Relaxed structures from a DFT study of an O vacancy near the interface of amorphous La2O3 on amorphous HfO2

They can include metastable forms and reference structures, such as a clean host or a free molecule. Learned potentials proposed many of the starting structures, and made any amorphous part.

A periodic cell (Hf40La36O133, charge -2, net moment 2 μB), relaxed in HSE06:
209
Lattice="11 0 0 0 11 0 0 0 24.8596" pbc="T T T"
La 2.001 9.145 0.078
La 1.191 4.645 0.301
O 4.444 6.128 0.337
Hf 9.671 7.09 0.307
O 8.286 2.126 0.389
O 0.588 7.38 0.842
La 7.576 10.501 0.876
O 0.761 10.814 0.9
La 4.402 1.909 1.099
La 7.627 4.345 1.435
O 8.884 8.494 1.445
O 0.309 2.974 1.531
O 5.928 8.567 1.562
O 9.541 5.611 1.712
O 2.909 8.513 2.064
O 6.03 0.563 2.285
O 3.781 3.738 2.405
La 4.035 5.945 2.817
La 0.807 0.773 2.983
O 6.394 5.697 3.041
O 3.283 0.78 3.203
La 4.582 9.736 3.212
La 0.779 7.938 3.258
La 7.722 7.68 3.39
O 9.547 0.185 3.461
O 8.177 3.479 3.531
La 10.644 4.239 3.675
O 1.581 5.858 3.693
La 7.6 1.247 3.983
O 1.103 9.959 4.449
O 1.033 2.568 4.545
O 9.747 7.838 4.464
O 6.613 9.344 4.493
La 3.51 2.74 4.555
O 4.285 4.946 5.026
O 3.89 8.235 5.04
La 6.601 4.534 5.223
O 5.822 2.284 5.256
La 9.889 10.056 5.658
O 7.334 6.646 5.81
O 10.088 4.359 5.859
O 8.423 0.841 6.157
La 2.668 10.442 6.187
La 2.63 6.402 6.339
La 5.72 8.264 6.529
La 9.619 6.542 6.62
O 0.684 7.594 6.565
O 2.88 1.936 6.756
La 0.565 2.635 6.916
O 5.083 10.484 7.109
O 0.593 10.858 7.125
La 6.571 1.255 7.401
O 1.723 4.531 7.645
O 9.127 8.809 7.654
O 3.019 8.772 7.824
O 4.309 5.87 7.907
O 6.459 3.535 7.993
La 3.919 3.52 8.306
La 0.639 8.873 8.529
O 9.637 5.927 8.897
O 5.899 8.211 9.07
O 0.5 2.385 9.33
La 4.322 10.014 9.35
O 7.462 0.317 9.504
O 4.456 1.387 9.597
La 7.726 4.82 9.593
La 8.033 9.034 9.668
La 0.572 4.937 9.928
La 3.959 6.669 9.986
O 1.695 7.124 10.002
O 2.068 10.369 10.023
La 9.709 1.048 10.255
O 2.891 4.084 10.379
O 10.231 9.658 10.372
O 9.157 3.431 10.615
La 2.133 1.469 10.754
O 5.907 4.12 11.147
La 6.123 1.83 11.343
O 3.904 8.623 11.527
O 7.75 6.087 11.65
La 1.299 8.897 11.761
O 8.335 1.231 12.163
O 0.085 1.387 12.229
O 4.423 5.949 12.324
O 10.781 7.137 12.326
O 7.665 9.606 12.286
O 3.852 1.732 12.393
O 0.924 4.681 12.407
La 3.156 3.987 12.798
Hf 6.376 5.221 12.839
La 9.61 3.255 12.945
La 8.678 7.73 13.035
O 2.047 10.796 13.185
Hf 4.219 7.762 13.308
O 7.192 3.374 13.36
O 2.211 7.527 13.525
O 6.016 0.821 13.612
O 6.212 7.276 13.648
Hf 8.025 10.996 13.664
Hf 0.726 6.203 13.795
Hf 3.874 0.436 14.024
O 9.921 9.915 14.073
Hf 0.428 0.609 14.158
O 4.385 9.492 14.389
O 5.173 4.43 14.463
O 9.563 1.505 14.55
O 1.282 2.343 14.641
O 10.578 4.622 14.728
O 7.922 5.875 14.665
O 2.347 5.105 14.868
Hf 6.278 2.555 14.99
O 10.332 7.29 14.998
O 4.182 2.059 15.088
O 7.653 9.164 15.285
O 4.38 7.116 15.436
O 7.461 0.86 15.682
Hf 6.604 7.201 15.689
O 2.666 10.896 15.871
Hf 1.096 3.779 16.009
Hf 9.684 8.984 16.016
O 8.07 3.382 16.052
Hf 4.08 5.06 16.115
Hf 9.364 5.563 16.113
O 10.957 0.045 16.197
Hf 3.913 9.117 16.385
O 5.069 0.085 16.46
Hf 9.269 1.474 16.683
O 2.906 3.507 16.841
O 8.52 7.312 16.817
O 5.473 3.059 16.917
O 0.384 5.679 16.914
O 6 5.637 16.965
Hf 6.793 10.328 16.999
O 5.762 8.545 17.053
Hf 3.766 1.607 17.173
O 10.702 2.883 17.194
O 2.2 8.371 17.169
O 8.79 10.439 17.431
Hf 1.436 10.345 17.545
O 10.811 8.951 17.695
O 3.462 6.068 17.786
Hf 7.137 3.721 17.905
O 8.788 4.963 18.003
O 1.864 1.384 18.057
O 7.935 1.841 18.216
O 3.476 10.288 18.235
Hf 1.451 6.577 18.38
Hf 5.236 6.084 18.935
O 1.44 4.488 19.019
O 6.215 10.263 18.957
O 4.606 1.679 19.144
O 10.123 1 19.163
Hf 0.564 2.605 19.192
O 8.503 8.4 19.268
Hf 9.85 9.933 19.309
Hf 8.724 6.4 19.372
O 0.926 10.254 19.547
O 10.817 6.915 19.682
O 7.056 3.305 19.927
O 4.448 4.552 19.934
Hf 4.451 10.767 19.918
O 4.86 7.664 20.146
Hf 6.688 8.567 20.135
O 9.931 3.25 20.342
O 2.456 6.689 20.263
Hf 8.443 1.787 20.369
Hf 5.263 2.81 20.806
Hf 2.461 4.655 20.834
O 8.462 10.681 20.779
O 1.722 2.58 20.857
O 3.144 9.541 21.047
O 10.372 9.093 21.239
O 9.12 5.787 21.37
O 5.65 9.884 21.375
O 0.646 5.096 21.546
Hf 1.248 9.899 21.463
O 4.081 0.999 21.647
O 6.675 1.594 21.695
Hf 3.61 7.58 21.812
O 7.557 7.918 21.833
Hf 10.909 6.951 21.878
O 3.728 3.451 22.067
Hf 10.1 3.985 22.315
O 9.076 2.134 22.438
O 6.114 4.151 22.358
Hf 7.343 5.892 22.451
O 1.544 8.136 22.507
Hf 8.623 9.493 22.514
O 2.992 5.791 22.634
O 1.115 0.381 22.697
Hf 2.479 1.974 22.83
O 5.374 6.613 22.753
Hf 5.02 10.683 23.107
O 9.752 7.994 23.323
O 0.635 3.046 23.406
Hf 7.25 2.525 23.502
O 8.382 4.344 23.457
Hf 4.512 4.732 23.64
O 4.123 8.806 23.64
O 10.644 5.665 23.701
O 6.697 9.417 23.821
O 9.105 10.651 23.983
O 3.394 0.553 24.139
O 6.061 0.945 24.243
O 3.068 3.352 24.412
O 7.446 6.615 24.468
La 10.471 1.367 24.594
Hf 5.705 7.706 24.629
O 5.856 3.584 24.825

A periodic cell (Hf80La72O267, charge +2), relaxed in HSE06:
419
Lattice="11 11 0 -11 11 0 0 0 24.8596" pbc="T T T"
La 2.016 9.139 0.071
La -8.967 9.121 0.175
La 1.178 4.66 0.312
O 4.438 6.167 0.313
Hf -1.317 7.115 0.334
O 8.347 13.177 0.336
O 4.44 17.148 0.261
O -2.687 13.133 0.391
La 1.334 15.565 0.46
Hf -1.281 18.062 0.462
O 0.601 7.376 0.842
La -3.398 10.536 0.914
O -10.213 10.816 0.881
O 0.75 10.792 0.89
La 7.658 10.524 0.965
O 0.617 18.379 0.953
La -6.627 12.936 1.101
La 4.419 12.942 1.114
O 0.333 2.983 1.488
La -3.361 4.345 1.463
O -2.137 8.497 1.457
O 0.335 13.93 1.532
La -3.405 15.348 1.516
O -2.092 19.482 1.52
O -5.083 8.574 1.566
O 5.955 8.63 1.591
O -1.44 5.598 1.687
O -1.468 16.583 1.81
O 2.924 8.543 2.036
O -8.059 8.467 2.12
O -4.981 11.598 2.26
O 6.052 11.617 2.268
O 3.566 14.83 2.297
O 3.741 3.764 2.379
La 4.03 17.001 2.82
La 4.018 5.96 2.853
La 0.745 0.781 2.974
O -4.63 5.702 3.011
La 0.78 11.769 2.989
O -7.747 11.807 3.13
O -4.636 16.714 3.062
La -6.424 9.774 3.232
La 4.571 9.775 3.222
O 3.282 11.843 3.157
La 0.775 7.97 3.271
La -3.301 7.693 3.43
O -1.494 11.175 3.449
O 9.464 11.172 3.389
La 0.79 18.945 3.391
O -2.836 3.493 3.541
La 7.691 7.695 3.47
O -2.858 14.474 3.586
La -0.368 4.277 3.688
O 1.574 5.897 3.741
La -0.401 15.246 3.743
O 1.56 16.859 3.821
La -3.441 12.243 4.023
La 7.565 12.271 4.024
O 0.978 2.576 4.528
O -1.257 7.84 4.471
O -4.422 9.371 4.492
O 6.574 9.382 4.517
O -9.931 10.015 4.486
O 1.107 9.978 4.464
La -7.539 13.736 4.533
La 3.433 13.796 4.526
O -1.273 18.855 4.523
O 0.974 13.554 4.562
O 4.246 4.911 5.035
O 3.866 8.217 5
O 4.27 15.961 4.987
O -7.161 8.272 5.054
La -4.435 4.539 5.258
O -5.238 13.259 5.285
O 5.752 13.296 5.252
La -4.441 15.526 5.299
La -1.129 10.072 5.659
La 9.857 10.084 5.684
O -3.7 6.675 5.799
O -3.694 17.666 5.83
O -0.938 4.392 5.852
O -0.953 15.37 5.903
La -8.345 10.479 6.225
La 2.673 10.52 6.199
O -2.596 11.845 6.188
O 8.425 11.888 6.194
La 2.57 6.425 6.291
La 2.587 17.405 6.326
La -5.34 8.265 6.544
La 5.647 8.259 6.54
La -1.429 6.56 6.647
O 0.637 7.599 6.618
O 0.664 18.609 6.586
O 2.833 12.985 6.749
La -1.419 17.56 6.667
O -8.189 12.953 6.758
La 0.477 2.658 6.899
La 0.487 13.639 6.939
O -5.903 10.491 7.14
O 5.088 10.512 7.124
O 0.573 10.926 7.126
O -10.443 10.894 7.166
La -4.449 12.261 7.431
La 6.544 12.276 7.418
O 1.679 4.559 7.618
O -1.869 8.821 7.653
O 1.671 15.558 7.675
O -1.847 19.817 7.659
O 4.298 5.933 7.83
O 3.02 8.858 7.809
O -7.973 8.827 7.857
O -4.566 14.612 7.889
O 6.406 14.602 7.894
O 4.296 16.897 7.878
La -7.084 14.566 8.187
La 3.898 14.545 8.259
La 0.636 8.957 8.506
La 0.633 19.925 8.526
O -1.482 5.84 8.944
O -1.46 16.856 8.97
O -5.119 8.153 9.107
O 5.868 8.17 9.089
O 0.29 2.491 9.329
La -6.659 10.062 9.392
La 4.334 10.08 9.373
O 0.302 13.469 9.364
O -6.519 12.456 9.53
O 4.486 12.46 9.544
La -3.427 4.789 9.564
La -2.986 8.993 9.649
La 8.003 8.988 9.648
O -3.639 11.249 9.591
O 7.353 11.235 9.565
La -3.38 15.759 9.585
La 0.628 5.049 9.816
La 4.013 6.723 9.925
O 1.721 7.147 9.93
La 0.625 16.021 9.873
O -8.939 10.416 10.02
O 2.065 10.424 10.009
La 4.011 17.709 9.967
O 1.718 18.12 9.973
La 9.624 11.973 10.241
O 2.866 4.108 10.257
La -1.373 11.978 10.293
O 2.823 15.065 10.349
O -0.79 9.62 10.396
O -0.791 20.612 10.404
O -2.547 3.008 10.573
La -8.927 12.557 10.56
O -2.47 14.031 10.639
La 2.047 12.541 10.663
O -5.201 15.139 11.181
O 5.756 15.184 11.173
La -4.824 12.845 11.324
La 6.173 12.873 11.295
O -7.11 8.645 11.529
O 3.893 8.632 11.513
La 1.358 8.814 11.701
La 1.348 19.816 11.722
O -2.997 5.645 11.928
O -2.956 16.64 11.94
O 0.025 1.488 12.114
O -3.512 9.339 12.197
O 7.528 9.317 12.162
O -0.006 12.496 12.191
O 0.91 4.669 12.334
O 4.457 5.993 12.284
O -0.191 7.113 12.32
O -7.277 12.738 12.299
O 3.738 12.741 12.322
O 4.417 17.011 12.337
O -2.615 12.055 12.444
O 8.412 12.059 12.425
O -0.178 18.087 12.364
O 0.862 15.602 12.466
La 3.178 4.035 12.595
La 3.177 15.01 12.702
La -1.617 3.337 12.812
Hf -4.701 5.18 12.906
La -1.57 14.344 12.901
Hf -4.665 16.15 12.896
La -2.306 7.564 13.051
La -2.283 18.557 13.052
O -9.143 10.61 13.229
O 1.865 10.645 13.172
Hf -6.741 7.827 13.331
Hf 4.271 7.784 13.304
O -3.894 14.257 13.393
O 7.063 14.275 13.363
O 2.283 7.393 13.509
O 2.284 18.413 13.535
O 6.272 7.185 13.631
Hf -3.305 10.687 13.605
Hf 7.665 10.677 13.575
O -5.114 11.782 13.604
O 5.89 11.764 13.562
O -4.764 7.223 13.662
Hf 0.745 6.148 13.763
Hf 0.781 17.145 13.826
Hf 0.219 0.563 13.893
Hf 0.242 11.539 13.971
Hf 3.6 11.531 13.97
Hf -7.443 11.602 13.982
O -1.284 10.013 14.054
O 9.742 10.002 14.057
O 4.312 9.602 14.298
O -6.716 9.664 14.334
O 1.724 1.952 14.375
O 1.738 12.952 14.436
O -5.811 15.454 14.503
O 5.147 15.467 14.536
O -0.457 4.631 14.655
O -0.832 2.095 14.786
O 2.275 4.807 14.802
O -3.143 5.846 14.826
O -0.813 13.083 14.863
O -0.364 15.706 14.934
O 2.291 15.88 14.915
O -3.099 16.784 14.866
O -0.701 7.323 14.96
Hf -4.73 13.369 15.004
Hf 6.263 13.379 14.985
O -0.554 18.331 15.045
O -6.781 13.13 15.119
O 4.224 13.062 15.1
O 7.517 9.164 15.22
O 4.479 7.27 15.433
O -3.365 9.039 15.377
O -6.527 7.329 15.468
O -3.33 11.763 15.541
O 7.672 11.806 15.512
Hf 0.94 3.32 15.577
Hf 6.576 7.156 15.722
Hf 1.009 14.308 15.666
Hf -4.465 7.144 15.768
O 2.793 10.898 15.939
Hf -1.258 9.003 16.008
O -8.21 11.02 16
Hf -1.287 20.048 15.984
O -2.983 3.293 16.069
Hf 3.926 4.595 16.061
Hf -1.615 5.528 16.138
O 0.057 10.817 16.066
O -3.026 14.22 16.129
O -0.001 21.997 16.11
Hf 3.984 15.745 16.18
Hf 4.026 9.16 16.31
Hf -6.941 9.272 16.335
Hf -1.575 16.776 16.253
O -5.718 11.185 16.507
O 5.27 11.16 16.459
Hf 9.332 12.476 16.634
Hf -1.733 12.558 16.699
O -2.509 18.495 16.691
O 2.631 3.221 16.794
O 0.265 5.777 16.905
O 5.399 14.058 16.931
O 2.724 14.299 16.863
O -2.387 7.245 17.003
Hf 6.897 10.285 17.02
O -5.643 14.114 16.965
Hf -4.084 10.308 17.093
O 2.327 19.543 17.079
O -0.225 2.842 17.223
O -5.168 5.609 17.186
O 2.332 8.36 17.15
O 5.811 8.537 17.178
O -5.17 8.556 17.213
Hf 3.794 12.487 17.174
Hf -7.217 12.528 17.252
O -0.208 13.849 17.286
O -5.031 16.653 17.294
O 3.204 5.894 17.442
O -2.088 10.512 17.448
O 8.894 10.45 17.413
Hf 1.488 10.23 17.502
Hf -9.548 10.428 17.531
O 0.084 17.025 17.516
O 3.229 17.073 17.588
O -0.076 19.866 17.644
O -0.133 8.853 17.713
Hf 7.121 14.651 17.867
Hf -3.897 14.769 17.88
O -2.278 4.916 18.012
O 1.893 12.229 18.076
O -2.253 16.024 18.09
Hf 1.355 6.617 18.239
O 3.586 10.308 18.211
O 8.017 12.823 18.201
O -7.421 10.381 18.256
O -9.134 12.293 18.256
O -3.065 12.869 18.257
Hf 1.517 18.128 18.307
Hf 4.629 6.211 18.777
Hf -6.211 6.259 18.93
O 1.419 4.571 19.036
O -4.695 10.344 19.023
O 6.275 10.384 18.974
O 1.17 15.416 19.135
O -2.502 19.364 19.123
Hf 0.608 2.674 19.17
Hf -2.114 6.523 19.19
O -2.513 8.506 19.216
O -6.332 12.706 19.19
O 4.603 12.705 19.161
Hf 0.696 13.395 19.175
Hf -1.114 9.975 19.35
O -0.852 12.04 19.299
O -0.802 0.853 19.375
Hf -0.715 16.303 19.449
Hf -1.108 20.74 19.351
O 0.95 10.241 19.52
O 1.036 20.93 19.524
O -4.165 6.512 19.607
O 4.496 4.543 19.733
O -0.144 6.957 19.676
O 4.427 15.539 19.786
O 2.86 6.7 19.942
Hf 4.499 10.796 19.917
O 7.066 14.35 19.863
O -3.927 14.486 19.877
O 0.112 18.124 19.901
Hf -6.482 10.808 19.968
O 2.76 17.643 20.027
O 5.314 7.514 20.13
O -6.208 7.95 20.07
Hf 6.914 8.782 20.13
Hf -4.302 8.617 20.153
O -1.05 3.256 20.286
O -1.033 14.398 20.275
Hf 8.501 12.738 20.357
Hf -2.553 12.86 20.387
Hf 2.484 4.724 20.799
O 8.344 10.496 20.781
O -2.505 10.733 20.799
Hf 5.309 13.826 20.785
Hf -5.681 13.876 20.796
Hf 2.47 15.659 20.803
O 1.785 2.699 20.852
O 3.201 9.473 20.913
O 1.784 13.563 20.872
O -7.782 9.665 21.21
O -1.909 5.834 21.261
O -0.611 9.122 21.256
O 5.643 9.842 21.399
O -5.225 9.941 21.427
Hf 1.315 9.857 21.431
O 0.603 16.178 21.432
O -1.8 16.732 21.384
O -0.626 20.144 21.401
O 0.714 5.222 21.543
Hf -9.727 9.943 21.485
O 6.713 12.604 21.642
O -4.245 12.701 21.641
O 4.123 11.989 21.669
O -6.825 12.079 21.674
Hf 3.859 7.657 21.776
O 7.639 7.841 21.754
O -3.394 7.921 21.785
Hf -0.146 7.02 21.948
Hf -7.333 7.655 21.861
O -7.19 14.55 22.01
O 3.764 14.481 22.004
Hf -0.114 18.046 22.069
Hf -0.857 4.015 22.238
O 6.143 15.223 22.281
O -4.764 15.265 22.342
O -1.878 2.13 22.38
O 1.601 8.081 22.397
O -1.867 13.233 22.395
Hf -0.826 15.032 22.44
Hf -3.61 5.919 22.48
O 3.159 5.905 22.461
Hf -2.413 9.555 22.543
O 3.008 16.817 22.503
O 1.6 19.151 22.506
Hf 8.581 9.475 22.626
O -9.858 11.503 22.616
Hf -3.515 16.947 22.634
O -5.594 6.672 22.674
O 1.213 11.341 22.676
O 5.519 6.676 22.796
Hf 2.539 12.965 22.819
Hf -8.468 13.051 22.789
Hf -5.992 10.706 23.134
Hf 5.07 10.716 23.138
O 0.652 3.126 23.367
O -2.572 4.353 23.363
O -1.258 8.092 23.377
O 0.72 14.06 23.421
O -1.352 18.933 23.444
Hf 7.309 13.534 23.49
Hf -3.704 13.554 23.544
Hf 4.575 4.788 23.622
O 4.165 8.817 23.61
O -2.511 15.38 23.601
Hf 4.546 15.747 23.6
O -0.396 5.735 23.652
O -6.851 8.801 23.668
O -0.21 16.688 23.748
O -4.27 9.414 23.84
O 6.757 9.403 23.837
O 9.147 10.666 24.021
O -1.931 10.753 23.96
O -7.606 11.598 24.123
O 3.457 11.566 24.167
O -4.91 11.972 24.197
O 6.137 11.96 24.232
O 3.098 3.433 24.345
O -3.543 6.59 24.429
O 3.146 14.357 24.356
La -0.461 1.393 24.547
La -0.477 12.365 24.599
O -3.544 17.602 24.586
Hf -5.269 7.727 24.651
Hf 5.716 7.734 24.7
O -5.113 14.613 24.783
O 5.9 14.62 24.757
